Task: estimate the DD-PBE0 on HSE06 geometries result for a vacancy of N in wurtzite GaN [P63mc] (charge +2, spin 1/2, about C3v symmetry, nucleus: Ga with 3 N at 1.88 Å, 3.58 Å from the atom with the most spin) (remark: this charge is never the stable one).
Answer: quadrupole coupling eQVzz/h of ⁶⁹Ga 92.6 MHz and net spin on the atom (in its Voronoi cell) 0.116 electrons

Q: What does HSE give for Cr on Ga's site in beta-Ga2O3 [C2/m] (charge +1, spin 1, on the Ga site with 6 O at a mean 2.00 Å, about Cs symmetry, nucleus: Ga with 6 O at 1.93 to 2.10 Å, 3.06 Å from the atom with the most spin, mean of 2 alike)?
A: The quadrupole coupling eQVzz/h of ⁶⁹Ga is 16.4 MHz, the field-gradient asymmetry η is 0.47, the net spin on the atom (in its Voronoi cell) is 0.005 electrons, the net s spin on the atom (in its PAW sphere) is 0.004 electrons and the net p spin on the atom (in its PAW sphere) is 0.003 electrons.